- amorphous Ga-Zn-O with Ga:Zn = 1:2, Zn atom (bonded to 4 O; 3.36 Å from the defect) at an O vacancy holding two H (charge 0; as two H on metals; the missing O was bonded to 1 Ga and 3 Zn; nearest metals Ga at 1.7 Å, Zn at 2.2 Å, Zn at 2.4 Å, Zn at 2.5 Å and Zn at 3.3 Å): HSE06 on r²SCAN geometries (remark: such values missed their lab check; a learned potential made the glass; includes a lasting rearrangement of the glass) quadrupole coupling C_Q of ⁶⁷Zn 25.6 MHz
- amorphous oxide with a metal composition of In:Ga:Zn = 5:1:6, Zn atom (bonded to 5 O; 3.95 Å from the defect) at an O vacancy holding one H (charge -1; as H on metal; the missing O was bonded to 1 In, 1 Ga and 2 Zn; nearest metals Ga at 1.5 Å, Zn at 1.9 Å, In at 2.0 Å, Zn at 2.7 Å and Zn at 2.8 Å): r2SCAN (remark: such values missed their lab check; a learned potential made the glass; it may ionize in a larger cell; metals trap two of the electrons, and in HSE06 such forms are almost never as stable as charge +1) quadrupole coupling C_Q of ⁶⁷Zn 18.5 MHz, field-gradient asymmetry η 0.46
- amorphous oxide with a metal composition of In:Ga:Zn = 1:3:6, Zn atom (bonded to 4 O; to 5 O without the defect; 3.08 Å from the defect) at an O vacancy holding one H (charge -1; as H on metal; the missing O was bonded to 1 Ga and 3 Zn; nearest metals Zn at 1.7 Å, Ga at 1.8 Å, Zn at 2.1 Å, Zn at 2.1 Å and Ga at 3.4 Å): LAK on r²SCAN geometries (remark: such values missed their lab check; a learned potential made the glass; it may ionize in a larger cell; metals trap two of the electrons, and in HSE06 such forms are almost never as stable as charge +1) quadrupole coupling C_Q of ⁶⁷Zn 22.5 MHz
- amorphous In-Zn-O with In:Zn = 1:2, Zn atom (bonded to 3 O and 1 H; to 4 O without the defect; 1.76 Å from the defect) at an O vacancy with two H 4.3 Å away (charge 0; as two H on metals; the missing O was bonded to 4 In; the metals nearest to the vacant site are In at 2.2 Å, In at 2.7 Å, In at 2.7 Å, In at 2.9 Å and Zn at 3.0 Å): r2SCAN (remark: such values missed their lab check; a learned potential made the glass; includes a lasting rearrangement of the glass) quadrupole coupling C_Q of ⁶⁷Zn -23.4 MHz, field-gradient asymmetry η 0.55
- amorphous Ga-Zn-O with Ga:Zn = 1:5, Zn atom (bonded to 4 O at 1.90 to 2.12 Å), defect-free, quenched sample 5: LAK on r²SCAN geometries (remark: such values missed their lab check; a learned potential made the glass) quadrupole coupling C_Q of ⁶⁷Zn 24.3 MHz
- amorphous In-Zn-O with In:Zn = 1:3, Zn atom (bonded to 4 O; 1.80 Å from the defect) at an O vacancy (charge +2; the missing O was bonded to 4 Zn; nearest metals Zn at 1.8 Å, Zn at 1.9 Å, Zn at 2.0 Å, Zn at 2.1 Å and Zn at 3.0 Å): HSE06 on r²SCAN geometries (remark: such values missed their lab check; a learned potential made the glass; the sign means little, as η is near 1) quadrupole coupling C_Q of ⁶⁷Zn 7.3 MHz
- amorphous In-Zn-O with In:Zn = 2:1, Zn atom (bonded to 4 O; 2.60 Å from the defect) at interstitial H (charge -1; as a hydroxyl; nearest metals Zn at 2.5 Å, Zn at 2.6 Å, Zn at 2.6 Å, In at 2.7 Å and In at 2.8 Å): LAK on r²SCAN geometries (remark: such values missed their lab check; a learned potential made the glass; it may ionize in a larger cell; metals trap two of the electrons, and in HSE06 such forms are almost never as stable as charge +1) quadrupole coupling C_Q of ⁶⁷Zn 19.8 MHz
- amorphous oxide with a metal composition of In:Ga:Zn = 2:3:1, Zn atom (bonded to 5 O; 3.70 Å from the defect) at interstitial H (charge +1; as a hydroxyl; nearest metals Ga at 2.6 Å, Ga at 2.6 Å, In at 2.7 Å, Zn at 2.8 Å and Ga at 2.8 Å): r2SCAN (remark: such values missed their lab check; a learned potential made the glass; includes a lasting rearrangement of the glass) quadrupole coupling C_Q of ⁶⁷Zn 18.4 MHz, field-gradient asymmetry η 0.65
- amorphous Ga-Zn-O with Ga:Zn = 1:1, Zn atom (bonded to 4 O; to 5 O without the defect; 2.26 Å from the defect) at an O vacancy (charge 0; the missing O was bonded to 2 Ga and 1 Zn; nearest metals Ga at 1.5 Å, Ga at 1.6 Å, Zn at 2.3 Å, Zn at 3.3 Å and Ga at 3.6 Å): r2SCAN (remark: such values missed their lab check; a learned potential made the glass) quadrupole coupling C_Q of ⁶⁷Zn 22.1 MHz, field-gradient asymmetry η 0.65
- amorphous In-Zn-O with In:Zn = 1:5, Zn atom (bonded to 3 O and 1 H; to 4 O without the defect; 2.09 Å from the defect) at an O vacancy holding one H (charge +1; as H on metal; the missing O was bonded to 4 Zn; nearest metals Zn at 1.9 Å, Zn at 2.0 Å, Zn at 2.1 Å, Zn at 2.1 Å and Zn at 3.5 Å): HSE06 on r²SCAN geometries (remark: such values missed their lab check; a learned potential made the glass; the sign means little, as η is near 1) quadrupole coupling C_Q of ⁶⁷Zn -46.1 MHz
- amorphous oxide with a metal composition of In:Ga:Zn = 1:3:2, Zn atom (bonded to 4 O; 3.36 Å from the defect) at interstitial H (charge -1; as a hydroxyl; nearest metals Zn at 2.4 Å, Ga at 2.4 Å, In at 2.7 Å, Zn at 2.8 Å and Zn at 2.8 Å): r2SCAN (remark: such values missed their lab check; a learned potential made the glass; metals trap two of the electrons, and in HSE06 such forms are almost never as stable as charge +1) quadrupole coupling C_Q of ⁶⁷Zn 16.6 MHz, field-gradient asymmetry η 0.66
- amorphous oxide with a metal composition of In:Ga:Zn = 3:2:1, Zn atom (bonded to 5 O; 2.98 Å from the defect) at an O vacancy (charge +2; the missing O was bonded to 2 In, 1 Ga and 1 Zn; nearest metals In at 2.4 Å, In at 2.5 Å, Ga at 2.6 Å, Zn at 2.9 Å and Zn at 3.0 Å): LAK on r²SCAN geometries (remark: such values missed their lab check; a learned potential made the glass) quadrupole coupling C_Q of ⁶⁷Zn 30.8 MHz